Simulation summary

According to r2SCAN meta-GGA, ordered Ga₀.₅Al₁.₅O₃ (Pna2₁) has an E_form of -3.0 eV atom⁻¹.
According to r2SCAN meta-GGA, CsTaWO₆ (Ima2) (no spin) has an E_form of -2.7 eV atom⁻¹.
At the r2SCAN meta-GGA level, ZrCuSiAs-type LaMnAsO (P4/nmm) shows an E_form of -2.2 eV atom⁻¹.
According to optB86b-vdW, K₃TlCl₄ (Pm3̄m) has an E_form of -1.9 eV atom⁻¹.
According to r2SCAN meta-GGA, NaEuPt6B2 (P6/mmm) has an E_form of -0.7 eV atom⁻¹.
At the r2SCAN meta-GGA level, Tl₂TeO₄ (C2/c) shows an E_form of -1.0 eV atom⁻¹.
At the r2SCAN+rVV10 level, PdSi₅P₄ (I4̄) shows an E_form of -0.2 eV atom⁻¹.
According to r2SCAN+rVV10, LiPbP (P6₃/mmc) has an E_form of -0.3 eV atom⁻¹.
At the r2SCAN meta-GGA level, La₂RuC (R3̄m) shows an E_form of 0.2 eV atom⁻¹.
According to vdW-DF-cx, TlBiTe₂ (R3̄m) has an E_form of -0.3 eV atom⁻¹.
At the r2SCAN meta-GGA level, TiIrGe (Pnma) shows an E_form of -0.8 eV atom⁻¹.
At the r2SCAN meta-GGA level, Rb₂Al₂O(BO₃)₂ (P3̄1c) shows an E_form of -2.8 eV atom⁻¹.
At the r2SCAN+D4 level, LiI₃ (P4₂/m) shows an E_form of -0.6 eV atom⁻¹.
According to DFT (PBEsol), Cs₂Zn₂Te₅ (C2/m) has an E_form of -0.6 eV atom⁻¹.
At the r2SCAN meta-GGA level, PbO (P2₁3) shows an E_form of -1.2 eV atom⁻¹. In experiments on PbO (phase not stated), the formation enthalpy is -52.1 kcal/mol (298 K).
According to r2SCAN meta-GGA, Dy₂OS₂ (P2₁/c) has an E_form of -3.0 eV atom⁻¹.